DFT results

Calculations on the arsenic-zirconium pair (As_{Si}–Zr_{Si}) in low quartz (SiO2) (in the q = +1 charge state) with r2SCAN yield a Bader atomic charge at a single O site (distance to defect centre: 0.7 Å) of -1.18 e, a Bader atomic charge at a single O site (distance to defect centre: 2.3 Å) of -1.33 e, a Bader atomic charge at a single O site (distance to defect centre: 2.6 Å) of -1.43 e, a Bader atomic charge at a single O site (distance to defect centre: 2.8 Å) of -1.33 e, a Bader atomic charge at a single O site (distance to defect centre: 2.9 Å) of -1.43 e and a net Bader charge of one oxygen atom located 3.0 Å from the center of the defect, for the lower-valued of 2 kinds of site there of -1.62 e.
With r2SCAN on r2SCAN+rVV10 geometries, we obtain for a surface O atom (bonded to O and 2 Hf; 1.5 Å below the adsorbate-free surface's top heavy atom; one of 2 alike) beside reacted XeF2 (split into Xe (on Hf) and 2 × F (on Hf)) on pristine (-111) facet of m-HfO2 (0.76 nm⁻² coverage) (remark: other products may be lower; less sure, as electrons probably drifted into a level that the hole pulls down) a Q_Bader of O (final state, incl. core-hole charge) of -0.41 e.
Calculations on a surface O atom (bonded to 2 Al, and to Al of the adsorbate; accepting an H bond from O; level with the adsorbate-free surface's top heavy atom) beside reacted AlMe (turned into CH4Al (with H from the slab, on O)) on hydroxylated α-Al2O3(0001) (15.3 bridging OH/nm²) (0.73 nm⁻² coverage) with r2SCAN on r2SCAN+rVV10 geometries (remark: other products may be lower) yield a net Bader charge of the oxygen atom in the ground state of -1.65 e and a Q_Bader of O (final state, incl. core-hole charge) of -0.93 e.